{"formula": "H_i near the m-HfO2(001)/a-SiO2 interface", "case": "host a-SiO2, depth from interface 1: 1.5 Å, bonded neighbors: 1 O at q = +1, 1 Hf and 1 Si at q = -1", "xc": "TASK", "remark": "one site in one model; a metastable level in HSE06; the H stays a proton, with its electrons on the stack's own atoms; the same calculation in HSE06 missed its lab check", "CTL (+1/0) relative to the m-HfO2 VBM [eV]": 4.93, "CTL (0/-1) relative to the m-HfO2 VBM [eV]": 2.23}